compound; space group; case; theory; remark; principal ¹⁷O hyperfine value (smallest in size) [MHz]; principal ¹⁷O hyperfine value (middle in size) [MHz]; principal ¹⁷O hyperfine value (largest in size) [MHz]; core-polarization part of the isotropic ¹⁷O hyperfine coupling [MHz]
HfZrO4; Pc; Sc on Hf's site next to Sr on Hf's site, polar orthorhombic phase, Hf and Zr in alternate (001) planes, charge 0, spin 1/2, about C1 symmetry, nucleus: O with 1 O at 2.08 Å, 2 Zr at 2.19 to 2.32 Å and 2 Hf at 2.20 to 2.25 Å, 2.08 Å from the atom with the most spin; HSE06 hybrid DFT; a lower, rearranged state exists; -16.6; -17.0; -188; 48.7
monoclinic ZrO2; P21/c; La on Zr's site next to interstitial H, charge +1, spin 1/2, about C1 symmetry, nucleus: O with 3 Zr at 2.15 to 2.25 Å and 1 La at 2.41 Å, 4.48 Å from the atom with the most spin; HSE06 hybrid DFT; a lower, rearranged state exists; -1.13; -1.16; -7.08; 1.62
α-Al2O3; R-3c; interstitial Ta (Ta_i), charge 0, spin 1/2, about C1 symmetry, nucleus: O with 3 Al at 1.83 to 1.93 Å and 1 Ta at 2.16 Å, 2.16 Å from the atom with the most spin; HSE06 hybrid DFT; -; 2.34; 4.27; -10.5; 2.50